Calculated properties

1. the gas-phase reaction AsH3 + H2O → AsH2(OH) + H2: PBE0-D3(BJ) (remark: not checked against measurements) reaction enthalpy at 298 K 52.1 kJ/mol, reaction entropy at 298 K and 1 bar -18 J/(mol K)
2. metathesis reaction MoO₂F₂ + SiH₂Cl₂ → MoH(O)₂F + SiHCl₂F in the gas phase: CCSD(T)//ωB97X-D3(BJ) (remark: not checked against measurements) reaction enthalpy at 298 K -25.8 kJ/mol
3. gas-phase reaction Ti(NHtBu)(NMe2)3 → Ti(NH2)(NMe2)3 + Me2C=CH2: ωB97M(2)//PBE0-D3(BJ) (remark: not checked against measurements) reaction enthalpy at 298 K 74.7 kJ/mol
4. abstraction reaction RuOF₄ + SiCl₃ → RuOF₃ + SiCl₃F in the gas phase: r2SCAN-D4//ωB97X-D3(BJ) (remark: the same calculation in ωB97M-V missed its lab check on transition metals' reaction enthalpies) reaction enthalpy at 298 K -300.9 kJ/mol
5. gas-phase reaction GaH2(CF3) → GaH + CHF3: ωB97M-V//PBE0-D3(BJ) (remark: not checked against measurements) reaction enthalpy at 298 K 30.9 kJ/mol, Gibbs energy of reaction at 298 K and 1 bar -5 kJ/mol, Gibbs energy of reaction at 500 K and 1 bar -29 kJ/mol, Gibbs energy of reaction at 700 K and 1 bar -52 kJ/mol
6. gas-phase reaction Ga(OEt) → Ga(OH) + C2H4: PBE0-D3(BJ) (remark: not checked against measurements) reaction enthalpy at 298 K 66.2 kJ/mol, reaction entropy at 298 K and 1 bar 143 J/(mol K)
7. gas-phase reaction cyclo[C(CH3)CH2CH2CH2CH2CH] → cyclo[C(CH3)CHCH2CH2CH2CH] + H: PBE0-D3(BJ) (remark: not checked against measurements) reaction enthalpy at 298 K 337.5 kJ/mol, reaction entropy at 298 K and 1 bar 135 J/(mol K)
8. the gas-phase reaction Ga(dmap)3 + H2O → Ga(OH)(dmap)2 + Hdmap, dmap: 1-dimethylamino-2-propoxo: r2SCAN-D4//PBE0-D3(BJ) (remark: not checked against measurements) reaction enthalpy at 298 K -3.9 kJ/mol
9. metathesis reaction MoOF₄ + BH₃ → MoH(O)F₃ + BH₂F in the gas phase: ωB97M-V//ωB97X-D3(BJ) (remark: not checked against measurements) reaction enthalpy at 298 K -41.8 kJ/mol, Gibbs energy of reaction at 100 °C and 1 bar -52.9 kJ/mol, Gibbs energy of reaction at 200 °C and 1 bar -55.8 kJ/mol, Gibbs energy of reaction at 300 °C and 1 bar -58.6 kJ/mol, Gibbs energy of reaction at 400 °C and 1 bar -61.3 kJ/mol
10. gas-phase reaction AlHF2 → AlHF + F: RPBE//PBE0-D3(BJ) (remark: not checked against measurements) reaction enthalpy at 298 K 623.4 kJ/mol
11. the gas-phase reaction Al(iPr-amd)I2 → AlI2 + iPr-amd, iPr-amd: N,N'-diisopropylacetamidinate: rev-vdW-DF2//PBE0-D3(BJ) (remark: not checked against measurements) reaction enthalpy at 298 K 469.2 kJ/mol
12. gas-phase reaction Mo(NtBu)2H(StBu) → Mo(NtBu)2 + tBuSH: ωB97M(2)//PBE0-D3(BJ) (remark: not checked against measurements; a ground state's spin is unsure) reaction enthalpy at 298 K 307.4 kJ/mol
13. the gas-phase protolysis Pt(MeCp)(CH3)3 + HN(CH3)2 → Pt(N(CH3)2)(MeCp)(CH3)2 + CH4: PBE0-D3(BJ)//ωB97X-D3(BJ) (remark: the same calculation in ωB97M-V missed its lab check on transition metals' reaction enthalpies) reaction enthalpy at 298 K 21.3 kJ/mol
14. metathesis reaction MoO₂F₂ + AlH₃ → MoH(O)₂F + AlH₂F in the gas phase: r2SCAN-D4//ωB97X-D3(BJ) (remark: not checked against measurements) reaction enthalpy at 298 K -50.3 kJ/mol
15. gas-phase reaction RuCp2 + C6H5OH → Ru(OC6H5)Cp + CpH, second reactant: a molecular model of a phenolic hydroxyl; surface modeled: an oxidised carbon mask, or a resist: ωB97M-V//ωB97X-D3(BJ) (remark: not checked against measurements; the new group bends back onto the metal, which a surface may not allow) reaction enthalpy at 298 K 230.8 kJ/mol, Gibbs energy of reaction at 100 °C and 1 bar 219.2 kJ/mol, Gibbs energy of reaction at 200 °C and 1 bar 216.7 kJ/mol, Gibbs energy of reaction at 300 °C and 1 bar 214.3 kJ/mol, Gibbs energy of reaction at 400 °C and 1 bar 212.0 kJ/mol
16. gas-phase reaction CH3NC(CH3)NCO → CH3NC(CH3)N + CO: PBE0-D3(BJ) (remark: not checked against measurements; a species has a lower, rearranged form) reaction enthalpy at 298 K 333.2 kJ/mol, reaction entropy at 298 K and 1 bar 173 J/(mol K)
17. gas-phase reaction MoOCl3 + NH3 → MoOCl2(NH2) + HCl: PBE0-D3(BJ) (remark: not checked against measurements) reaction enthalpy at 298 K 37.0 kJ/mol, reaction entropy at 298 K and 1 bar -9 J/(mol K)
18. gas-phase reaction Al(MeCp)Cl2 → AlCl2 + MeCp: optB88-vdW//PBE0-D3(BJ) (remark: not checked against measurements) reaction enthalpy at 298 K 294.5 kJ/mol
19. the gas-phase oxidative addition Ru(CH2CHCHCH2)(CO)2 + Si2H6 → Ru(CH2CHCHCH2)(SiH3)2(CO)2: PBE0-D3(BJ)//ωB97X-D3(BJ) (remark: the same calculation in ωB97M-V missed its lab check on transition metals' reaction enthalpies; the bond is only partly broken in the product) reaction enthalpy at 298 K -140.5 kJ/mol
20. gas-phase reaction AlH2(CH2CHCH2) → AlH + CH3CHCH2: r2SCAN-D4//PBE0-D3(BJ) (remark: the same calculation in ωB97M-V missed its lab check) reaction enthalpy at 298 K 166.7 kJ/mol
21. insertion NbBr₅(g) + SiCl₂(g) → Nb(SiBrCl₂)Br₄(g): PW6B95-D3(BJ)//ωB97X-D3(BJ) (remark: the same calculation in ωB97M-V missed its lab check on transition metals' reaction enthalpies) reaction enthalpy at 298 K -145.2 kJ/mol
22. gas-phase reaction Al(MeCp)(CH3)2 → Al(MeCp) + C2H6: ωB97M-V//PBE0-D3(BJ) in PySCF (remark: not checked against measurements) reaction enthalpy at 298 K 51.5 kJ/mol
23. gas-phase reaction Ta(NEt2)5 + H2O → Ta(NEt2)4(OH) + HNEt2: ωB97M-V//PBE0-D3(BJ) (remark: not checked against measurements) reaction enthalpy at 298 K -55.6 kJ/mol, Gibbs energy of reaction at 298 K and 1 bar -73 kJ/mol, Gibbs energy of reaction at 500 K and 1 bar -84 kJ/mol, Gibbs energy of reaction at 700 K and 1 bar -95 kJ/mol
24. gas-phase reaction TaI5 → TaI4 + I: optB88-vdW//PBE0-D3(BJ) (remark: not checked against measurements) reaction enthalpy at 298 K 203.0 kJ/mol
25. metathesis reaction ZrF₄ + AlH₃ → ZrHF₃ + AlH₂F in the gas phase: CCSD(T)//ωB97X-D3(BJ) (remark: not checked against measurements) reaction enthalpy at 298 K 30.2 kJ/mol
26. gas-phase reaction WBr5 + SiH4 → WHBr4 + SiH3Br: PBE0-D3(BJ) (remark: not checked against measurements; spin-orbit coupling is treated only roughly) reaction enthalpy at 298 K 3.2 kJ/mol, reaction entropy at 298 K and 1 bar 32 J/(mol K)
27. gas-phase oxidative addition Rh(C2H4)Cp + Si2H6 → Rh(C2H4)(SiH3)2Cp: r2SCAN-D4//ωB97X-D3(BJ) (remark: the same calculation in ωB97M-V missed its lab check on transition metals' reaction enthalpies) reaction enthalpy at 298 K -233.5 kJ/mol
28. the gas-phase reaction Ir(allyl)(cod) + H2 → IrH(cod) + propene, cod: 1,5-cyclooctadiene: PBE0-D3(BJ) (remark: not checked against measurements) reaction enthalpy at 298 K 119.2 kJ/mol, reaction entropy at 298 K and 1 bar 73 J/(mol K)
29. gas-phase silylation SiHCl3 + SiHCl3 → Si2Cl6 + H2: PW6B95-D3(BJ)//ωB97X-D3(BJ) (remark: not checked against measurements) reaction enthalpy at 298 K 10.7 kJ/mol
30. the gas-phase protolysis Mo(CH2CHCH2)Cp(CO)2 + CH3OH → Mo(CH3O)Cp(CO)2 + CH3CHCH2: r2SCAN-D4//ωB97X-D3(BJ) (remark: the same calculation in ωB97M-V missed its lab check on transition metals' reaction enthalpies) reaction enthalpy at 298 K 37.6 kJ/mol
31. the gas-phase reaction Hf(CH3)2Cp2 + HOSiH2OSiH2OH → Hf(OSiH2OSiH2OH)(CH3)Cp2 + CH4, second reactant: a molecular model of a pair of neighbouring silanols; surface modeled: silica: ωB97M-V//ωB97X-D3(BJ) (remark: not checked against measurements) reaction enthalpy at 298 K -205.3 kJ/mol, Gibbs energy of reaction at 100 °C and 1 bar -180.7 kJ/mol, Gibbs energy of reaction at 200 °C and 1 bar -172.9 kJ/mol, Gibbs energy of reaction at 300 °C and 1 bar -164.9 kJ/mol, Gibbs energy of reaction at 400 °C and 1 bar -156.6 kJ/mol
32. abstraction TiCl₄(g) + H(g) → TiCl₃(g) + HCl(g): ωB97M-V//ωB97X-D3(BJ) (remark: this method missed its lab check on transition metals' reaction enthalpies) reaction enthalpy at 298 K -85.4 kJ/mol, Gibbs energy of reaction at 100 °C and 1 bar -105.9 kJ/mol, Gibbs energy of reaction at 200 °C and 1 bar -110.8 kJ/mol, Gibbs energy of reaction at 300 °C and 1 bar -115.4 kJ/mol, Gibbs energy of reaction at 400 °C and 1 bar -119.7 kJ/mol